Calculated properties

Sc3SnC2 in P63/mmc / DFT (r2SCAN) / volume: 16.6 Å³ per atom
Lu$_{2}$AsTe in P6$_{3}$/mmc / HSE12 / volume: 25.2 Å³ per atom
MnFe$_{5}$Ga$_{4}$ in P4/mmm / DFT (PBEsol) / volume: 11.4 Å³ per atom
ordered LaP$_{0.2}$Sb$_{0.8}$ in I4/mmm, (001)-plane biaxial strain: +3.6% / GAM / volume: 37.3 Å³ per atom